Task: estimate the r2SCAN+rVV10 result for the band of the C-C stretch of CH3 bonded to C (mixed with the N-C stretch of CH3 bonded to N; 2 modes per cell) at the reacting site after the step O-H* + Hf(NEtMe)4 → O-Hf(NEtMe)3* + HNEtMe on Q³ α-cristobalite SiO2(101) surface (4.9 SiOH nm⁻²) (1.6 nm² surface cell) (remark: not checked against measurements; the product may have lower forms).
Answer: infrared intensity (per cell, field normal to the surface) 94 km/mol

Q: What does rev-vdW-DF2 give for the band of the Si-N stretch of NH2 bonded to Si (mixed with the motion of the slab's own bonds; rock of NH2 bonded to Si; one mode per cell) at the reacting site after the step N-MoF5* + N2H4 → N-MoF4(NHNH2)* + HF (earlier: MoF6 binds at N-H and loses F as HF; one surface proton had also moved) on β-Si3N4(0001) with 6.0 NH2 and 6.0 NH per nm² (1.5 nm² cell) (remark: not checked against measurements; the product may have lower forms)?
A: The infrared intensity (per cell, field normal to the surface) is 3.6 km/mol.

Task: estimate the rev-vdW-DF2 result for the band of the Si-Si stretch of Si bonded to two Cl and two Si (mixed with the motion of the slab's own bonds; the lower in wavenumber of 2 such; one mode per cell) at the reacting site after the step SiCl2(g) → SiCl2* (at the two atoms of one dimer (bare Si and bare Si)) on silicon (001) (clean, 2x1 reconstruction) (2.4 nm² surface cell) (remark: not checked against measurements; the product may have lower forms; less sure, as it couples to atoms that were held).
Answer: infrared intensity (per cell, field normal to the surface) 0.5 km/mol

Task: estimate the PBEsol result for the band of the bend of OH bonded to two Al (the 2nd highest in wavenumber of 3 such; 2 modes per cell) at the reacting site before the step O-H* + SiMe2(NMe2)2 → O-SiMe2(NMe2)* + HNMe2 on hydroxylated α-Al2O3(0001) slab bearing 15.3 bridging OH per square nanometer of surface (1.4 nm² surface cell) (remark: not checked against measurements; less sure, as it couples to atoms that were held).
Answer: infrared intensity (per cell, field normal to the surface) 5.7 km/mol

Task: estimate the PBEsol result for the band of the umbrella of SiH3 bonded to Ge (2 modes per cell) at the reacting site after the step Si2H6(g) → SiH3* + SiH3* (at the two atoms of one dimer (bare Ge and bare Ge)) on Ge(001)-2×1 with all other surface sites capped by H (2.6 nm² surface cell) (remark: not checked against measurements; the product may have lower forms; rough, from few k-points).
Answer: infrared intensity (per cell, summed over both in-plane directions) 340 km/mol

Q: What does PBEsol give for the band of the O-H stretch of OH bonded to three In (3 modes per cell) at the reacting site before the step O-H* + HfCl4 → O-HfCl3* + HCl on hydroxylated bixbyite-type In2O3(111) (3.4 bridging OH nm⁻²) (1.8 nm² surface cell) (remark: not checked against measurements; rough, from few k-points)?
A: The infrared intensity (per cell, summed over both in-plane directions) is 3.0 km/mol.

Task: estimate the PBEsol result for the band of the N-H stretch of weakly hydrogen-bonded NH bonded to three Al (6 modes per cell) on AlN(10-10), with one OH on each top Al and one H on each top N (0.9 nm² cell) (remark: not checked against measurements; rough, from few k-points).
Answer: infrared intensity (per cell, summed over both in-plane directions) 910 km/mol

Q: What does PBEsol give for the band of the Hf-O stretch of OH bonded to Hf (mixed with the torsion of OH bonded to Hf; one mode per cell) at the reacting site before the step O-H* + SiMe2(NMe2)2 → O-SiMe2(NMe2)* + HNMe2 on hydroxylated (-111)-oriented monoclinic HfO2 surface with 2.3 × 10¹⁴ terminal and 2.3 × 10¹⁴ bridging OH per cm² (1.3 nm² surface cell) (remark: not checked against measurements)?
A: The infrared intensity (per cell, field normal to the surface) is 29 km/mol.